We ran r2SCAN on r2SCAN+rVV10 geometries on the reaction Si-O + HF → Si-F + H-O of one molecule with one Si-O bond in La2Si2O7 in the amorphous state (at one 1.63 Å bond picked for a low transition state, with the attacked Si bonded to 4 O, and the leaving O to 1 Si and 2 La at angles of 94° and 133° to the bond) (remark: the same calculation in r2SCAN+rVV10 missed its lab check on reaction energies; a learned potential made the glass; other bonds change too; the search is unsure in glasses with a metal; the molecule splits at another bond first; the attacked bond doesn't fully break) and found that its E(product) − E(empty glass) − E(free molecule) is -0.37 eV. We ran r2SCAN-D4/SMD//B3LYP-D4 on the aqueous cleavage of the Ge-Ge bond of GeH3-GeH3 (a cluster model of germanium) by F⁻ with NH4⁺ (3 further explicit waters, etchant at 1 mol/L, its parts already together, direct path with no adduct) (remark: this method missed its lab check; no saddle was found, so a constrained structure stands in for it) and found that its free energy of TS1 (forming Ge-F, breaking Ge-Ge) relative to isolated reactants at 25 °C is 143.6 kJ mol⁻¹ and its G(TS2) − ΣG(isolated reactants) for the Ge–O bond-forming step at 25 °C is 142.4 kJ mol⁻¹. We ran rev-vdW-DF2 on N2H4 adsorbed on Mo(110) precovered with 12.5 CO per nm² (1.12 nm² cell) and found that its shortest N-Mo distance (adsorbate N, surface Mo) is 2.28 Å, its intramolecular N–H bond length of the adsorbed species is 1.03 Å and its intra-adsorbate N–N bond length is 1.46 Å. We ran r2SCAN on HSE06 geometries on Ga on Al's site next to Mg on Al's site in α-Al2O3 [R-3c] (charge +2, spin 3/2, about C1 symmetry, nucleus: O with 3 Al at 1.90 to 1.99 Å, 2.69 Å from the atom with the most spin, the higher in isotropic coupling's size of 2 such) (remark: in a test radical the isotropic part was over 25% off the all-electron value) and found that its isotropic hyperfine interaction with the oxygen-17 nucleus is -31.7 MHz and its A_dip(¹⁷O) (A∥ = A_iso + 2A_dip) is -36.4 MHz. We ran ωB97M-V/SMD//B3LYP-D4 on Ge-Si bond oxidation in an aqueous medium with H2SO5 as the oxidizing agent (SiGe represented by a GeH3-SiH3 cluster) (3 further explicit waters, etchant at 1 mol/L, its parts already together, one-step oxidation) (remark: this method missed its lab check; ωB97M-V's barriers for Ge and SiGe are far above those from measured etch rates) and found that its gas-phase electronic component of the free-energy barrier at 25 °C is 191.0 kJ mol⁻¹, its continuum solvation contribution to the Gibbs energy of activation at 25 °C is -101.0 kJ mol⁻¹, its ΔZPE‡ at 25 °C is -5.8 kJ mol⁻¹, its thermal enthalpy part of the Gibbs energy barrier at 25 °C is 1.0 kJ mol⁻¹ and its entropic contribution (−TΔS‡) to the Gibbs free energy of activation at 25 °C is 46.3 kJ mol⁻¹. When an Ir(Ga) center in beta-gallium oxide [C2/m, No. 12] (charge +2, spin 1, on the Ga site with 6 O at a mean 2.00 Å, about Cs symmetry, nucleus: Ga with 6 O at 1.90 to 2.21 Å, 3.17 Å from the atom with the most spin, mean of 2 alike) is calculated with DD-PBE0 on HSE06 geometries, the C_Q(⁶⁹Ga) is 14.3 MHz and the atomic spin population (Voronoi partitioning) is 0.005 electrons. We ran HSE06 on the Ta(Hf)-Al(Zr) associate in ordered Hf0.5Zr0.5O2 [Pc, No. 7] (an ordered alloy, in its lowest form at each charge) (remark: not checked against measurements) and found that its ΔE^f (q = -2, E_F = E_v, hydrostatic, ΔV/V_0 = -1.5%) is 15 meV, its ΔE^f (q = -2, E_F = E_v, hydrostatic, ΔV/V_0 = +1.5%) is -26 meV, its strain-induced shift in formation energy under -2% in-plane biaxial strain on (001), q = -2, E_F = E_VBM is -72 meV, its strain-induced shift in formation energy under +2% in-plane biaxial strain on (001), q = -2, E_F = E_VBM is -114 meV, its strain-induced shift in formation energy for charge state q = -2 with E_F at the valence band maximum, uniaxial stress along [100], ε = -1% is -13 meV and its strain-induced shift in formation energy for charge state q = -2 with E_F at the valence band maximum, uniaxial stress along [100], ε = +1% is -10 meV. When an In atom (bonded to 6 O; to 5 O without the defect; 2.75 Å from the defect) at interstitial H (charge -1; as a hydroxyl; nearest metals Zn at 2.3 Å, Zn at 2.3 Å, Zn at 2.6 Å, Zn at 2.7 Å and In at 2.8 Å) in amorphous 1:3:6 indium-gallium-zinc oxide is calculated with HSE06 on r2SCAN geometries (remark: such values missed their lab check, which had only other elements; a learned potential made the glass; metals trap two of the electrons, and in HSE06 such forms are almost never as stable as charge +1), the C_Q(¹¹⁵In) is 125 MHz.